BaFeCoP2 (space group F222) was studied in DFT-HSE06 (remark: doubtful: it includes the strain energy of another functional's geometry), where its E_f equals -0.53 eV atom⁻¹. Within DFT-PBEsol, KAg3HgC6N6 (space group P312, No. 149) (remark: doubtful: it relaxed to a cell whose proportions differ from the given one's by over 8%) is found to have an E_f of 0.41 eV atom⁻¹. Sc3NiCu2Al3 (space group P-62m, No. 189) was studied in vdW-DF (remark: doubtful: it includes the strain energy of another functional's geometry), where its E_f equals -0.54 eV atom⁻¹. Within DFT-r2SCAN, IrGe4 (space group P3121, No. 152) is found to have an E_f of -0.13 eV atom⁻¹. BaSn2Te3 (space group P-3m1, No. 164) was studied in vdW-DF-cx (remark: doubtful: it includes the strain energy of another functional's geometry), where its E_f equals -0.83 eV atom⁻¹. BaRhIrSi2 (space group I-4m2, No. 119) was studied in DFT-PBEsol, where its E_f equals -0.86 eV atom⁻¹. Cr4Zn2CP (space group P-3m1, No. 164) was studied in BLYP (remark: doubtful: it includes the strain energy of another functional's geometry), where its E_f equals 0.15 eV atom⁻¹. Within DFT-r2SCAN, Y3La3Ta2O14 (space group C2, No. 5) is found to have an E_f of -3.73 eV atom⁻¹. C7H3F2Sb (space group P21/m) was studied in SevenNet-l3i5+D3(BJ) (machine-learned potential), where its E_f equals -0.11 eV atom⁻¹. Within SevenNet-0 (machine-learned potential), Ti5SnSi2 (space group I4/mcm, No. 140) is found to have an E_f of -0.69 eV atom⁻¹. Within SevenNet-l3i5 (machine-learned potential), Ag5Si (space group C2/m, No. 12) is found to have an E_f of 0.09 eV atom⁻¹. Sn3Ge12Si (space group R3m, No. 160) was studied in TM (remark: doubtful: it includes the strain energy of another functional's geometry), where its E_f equals 0.06 eV atom⁻¹. Within DFT-PBEsol, BaCa2Hg4 (space group Immm, No. 71) is found to have an E_f of -0.56 eV atom⁻¹. Nb2WVS8 (space group Pmm2, No. 25) was studied in HSE06+D3(BJ) (remark: doubtful: it includes the strain energy of another functional's geometry), where its E_f equals -1.16 eV atom⁻¹. Within DFT-r2SCAN, Li3TeS3F (space group R3m, No. 160) is found to have an E_f of -1.38 eV atom⁻¹. Within SCAN, BaHgIn (space group P63/mmc, No. 194) (remark: doubtful: it includes the strain energy of another functional's geometry) is found to have an E_f of -0.66 eV atom⁻¹. Rh5RuAl6 (space group Cmmm) was studied in DFT-PBEsol, where its E_f equals -1.05 eV atom⁻¹. Within DFT-r2SCAN, KReBr6 (space group R-3, No. 148) is found to have an E_f of -0.90 eV atom⁻¹. AgBGeSe4 (space group I-4, No. 82) was studied in PBEsol+D3(BJ), where its E_f equals -0.12 eV atom⁻¹. Within DFT-PBEsol, RbLiTiF6 (space group P312) is found to have an E_f of -3.28 eV atom⁻¹. Within DFT (LDA), Cs2NaNbOF5 (space group I4mm, No. 107) (remark: doubtful: it includes the strain energy of another functional's geometry) is found to have an E_f of -3.16 eV atom⁻¹. VRu5ZrN7 (space group R3m) was studied in r2SCAN+rVV10 (remark: doubtful: it includes the strain energy of another functional's geometry), where its E_f equals -0.06 eV atom⁻¹. Within DFT-HSE06, BaAu2HfSe4 (space group I222) is found to have an E_f of -1.14 eV atom⁻¹. C32H26N2O4 (space group P-1, No. 2) was studied in PBEsol+D3(BJ), where its E_f equals -0.15 eV atom⁻¹. Within DFT-r2SCAN, Fe4Ni3Mn (space group Pmmm, No. 47) (remark: doubtful) is found to have an E_f of -0.03 eV atom⁻¹. Within r2SCAN+D3(BJ), TaS3 (tantalum trisulfide) (space group Cmcm, No. 63) is found to have an E_f of -1.01 eV atom⁻¹. Sr3Fe2SnS9 (space group P-3m1, No. 164) was studied in DFT-PBEsol, where its E_f equals -0.87 eV atom⁻¹. TaRu5Si4 (space group P4/mmm, No. 123) was studied in DFT (LDA), where its E_f equals -0.65 eV atom⁻¹. MgHg2Te3 (space group P-3m1, No. 164) was studied in MACE-MPA-0 (machine-learned potential), where its E_f equals -0.27 eV atom⁻¹. W2CrMn (space group Fm-3m, No. 225) was studied in DFT-PBEsol, where its E_f equals 0.06 eV atom⁻¹. Within DFT-HSE06, CoNiIn6 (space group P4/mmm, No. 123) (remark: doubtful: it includes the strain energy of another functional's geometry) is found to have an E_f of 0.03 eV atom⁻¹. CoPt2Cu2Al (space group Fmm2, No. 42) was studied in DFT (LDA) (remark: doubtful: it includes the strain energy of another functional's geometry), where its E_f equals -0.02 eV atom⁻¹.